First-principles data

1. monoclinic ZrO2(-111), hydroxylated (4.5 bridging OH per nm²), reaction O-H* + Ru(C6H6)(chd) → O-Ru(chd)(C6H6·H)* (Ru(C6H6)(chd) = (benzene)(1,3-cyclohexadiene)ruthenium), 1.33 nm² cell: HSE06-D3(BJ)//r2SCAN+rVV10 (remark: not checked against measurements) reaction energy (from the separated reactants to the adsorbed products, with the surface annealed) 0.18 eV
2. bare TiN(100), reaction Ru(cymene)(chd) → Ru(chd)* + cymene* (Ru(cymene)(chd) = (1,3-cyclohexadiene)(p-cymene)ruthenium) at a full inhibitor layer of acetylacetone (enol) (bound by Hacac → C5H7O2* + ½ H2; 3.4 per nm²), less one molecule per cell,, 1.78 nm² cell, gas at 10 Pa: transition-state theory on rev-vdW-DF2//r2SCAN+rVV10 (remark: not checked against measurements; from a constrained structure, not a true saddle; its electronic state is in doubt; with estimated vibrations) log10 of the rate constant of the reaction from the adsorbed state in s⁻¹ (250 °C) -39.0
3. bare Ru(0001), bis(cyclopentadienyl)cobalt adsorbed on a full inhibitor layer of aniline (bound by aniline → C6H6N* + ½ H2; 1.9 per nm²), 1.57 nm² cell: transition-state theory on r2SCAN+rVV10 (remark: not checked against measurements; with estimated vibrations) Arrhenius activation energy of molecular desorption (250 °C) 0.89 eV, log10 of the prefactor of molecular desorption in s⁻¹ (250 °C) 16.5, log10 of the rate constant of molecular desorption in s⁻¹ (150 °C) 5.9, log10 of the rate constant of molecular desorption in s⁻¹ (250 °C) 7.9, log10 of the rate constant of molecular desorption in s⁻¹ (350 °C) 9.3
4. OH-terminated amorphous InGaZnO4 (6.9 OH nm⁻²), reaction Ru(dmbd)(CO)3 → RuC9H10O3* (in which its C bonds to the surface's O; Ru(dmbd)(CO)3 = tricarbonyl(2,3-dimethylbutadiene)ruthenium), 1.16 nm² cell: rev-vdW-DF2//r2SCAN+rVV10 (remark: r2SCAN+rVV10 missed its lab check on barriers; one patch of a glass that a learned potential made; the slab has a lower form) activation barrier (from the adsorbed state) 0.90 eV, transition-state energy (relative to the separated reactants) 0.17 eV
5. OH-terminated amorphous HfO2 (6.7 OH nm⁻²), reaction [C5H7O2]* + HfCpCl3 → Cl* + [C5H7O2]Hf(C5H5)Cl2* (HfCpCl3 = trichloro(cyclopentadienyl)hafnium) at a full inhibitor layer of acetylacetone (enol) (bound by Hacac + OH* → C5H7O2* + H2O; 3.3 per nm²), less one molecule per cell,, 1.19 nm² cell, gas at 10 Pa: transition-state theory on rev-vdW-DF2//r2SCAN+rVV10 (remark: not checked against measurements; a higher saddle may lie on the way; an unconfirmed saddle; one patch of a glass that a learned potential made; with estimated vibrations) log10 of the rate constant of the reaction from the adsorbed state in s⁻¹ (250 °C) 2.3
6. clean copper (111) surface, reaction Ru(EtCp)2 → Ru(EtCp)* + EtCp* (Ru(EtCp)2 = bis(ethylcyclopentadienyl)ruthenium) at a full inhibitor layer of butyltrihydroxysilane (bound by Si(nBu)(OH)3 → SiC4H11O3* + ½ H2; 5.4 per nm²), 1.48 nm² cell, gas at 10 Pa: transition-state theory on r2SCAN+rVV10 (remark: not checked against measurements; a surface atom is drawn up, over an unknown barrier; from a constrained structure, not a true saddle; the reference layer relaxed to a lower form; with estimated vibrations) log10 of the prefactor of the reaction from the adsorbed state in s⁻¹ (250 °C) 13.9, log10 of the rate constant of the reaction from the adsorbed state in s⁻¹ (250 °C) -30.8
7. bare W-terminated (0001) WC, MoF6 adsorbed, 0.88 nm² cell: RPBE//r2SCAN+rVV10 (remark: not checked against measurements) molecular adsorption energy (negative if bound) -1.35 eV
8. amorphous Si3N4 with surface densities of 4.3 NH2 and 4.3 NH per nm², reaction Mo(CO)6 → Mo(CO)5* + CO at a full inhibitor layer of octylphosphonic acid (bound by OctPO3H2 + NH2* → PC8H18O3* + NH3; 4.3 per nm²), 1.16 nm² cell, gas at 10 Pa: transition-state theory on rev-vdW-DF2//r2SCAN+rVV10 (remark: not checked against measurements; from a constrained structure, not a true saddle; its edge-sharing tetrahedra may be unusually reactive; one patch of a glass that a learned potential made; other bonds change too; the slab has a lower form; with estimated vibrations) log10 of the rate constant of the reaction from the adsorbed state in s⁻¹ (250 °C) -73.8
9. bare Ru(0001) versus hydroxylated monoclinic ZrO2(-111), with 4.5 bridging OH per nm², initial uptake of (benzene)(1,3-cyclohexadiene)ruthenium with no inhibitor, precursor at 10 Pa: transition-state theory on r2SCAN+rVV10 (no better than guessing on published processes) (remark: this method missed its lab check on sticking probabilities; first steps on ideal surfaces, not a film's selectivity; the limits are for a further step that takes 1 s or no time; this approach missed its lab check on selectivity; uptake on Ru(0001) may be too high; uptake on ZrO2 may be too low) lower limit of log10 of the uptake rate on Ru(0001) over that on ZrO2 (150 °C) 9.4, lower limit of log10 of the uptake rate on Ru(0001) over that on ZrO2 (250 °C) 8.8, lower limit of log10 of the uptake rate on Ru(0001) over that on ZrO2 (350 °C) 8.3, upper limit of log10 of the uptake rate on Ru(0001) over that on ZrO2 (150 °C) 19.3, upper limit of log10 of the uptake rate on Ru(0001) over that on ZrO2 (250 °C) 16.8, upper limit of log10 of the uptake rate on Ru(0001) over that on ZrO2 (350 °C) 14.9
10. methylated amorphous SiO2 with 2.8 Si-CH3/nm² and 1.4 OH/nm² (model of SiOCH), tricarbonyl(trimethylenemethane)ruthenium adsorbed on a full inhibitor layer of (3-aminopropyl)triethoxysilane (bound by APTES + H* → SiC7H18NO2* + C2H6O; 0.7 per nm²), 1.45 nm² cell: ωB97M-V//r2SCAN+rVV10 (remark: not checked against measurements; one patch of a glass that a learned potential made; the slab may have a lower form) molecular adsorption energy (negative if bound) -0.71 eV
11. OH-terminated a-MoO3 (4.1 OH/nm²) as a model for molybdenum native oxide, reaction O-[C4H12NSi]* + MoO2Cl2 → O-MoO2Cl* + [C4H12NSi]Cl at a full inhibitor layer of bis(dimethylamino)dimethylsilane (bound by SiMe2(NMe2)2 + H* → SiC4H12N* + C2H7N; 2.0 per nm²), less one molecule per cell,, 1.46 nm² cell, gas at 10 Pa: transition-state theory on optB88-vdW//r2SCAN+rVV10 (remark: not checked against measurements; one patch of a glass that a learned potential made; with estimated vibrations) log10 of the rate constant of the reaction from the adsorbed state in s⁻¹ (400 °C) 1.4
12. silicon (100)-(2×1) surface in which every dimer carries one NH2 group and one hydrogen atom (NH2 always on the same side of the row), reaction Mo(CO)6 → MoC6O6(NH2)* (in which the surface's Si-N bond parts, with what it took from the surface in brackets), 1.18 nm² cell: HSE06-D3(BJ)//r2SCAN+rVV10 (remark: r2SCAN+rVV10 missed its lab check on barriers) activation barrier (from the adsorbed state) 1.17 eV, transition-state energy (relative to the separated reactants) 0.57 eV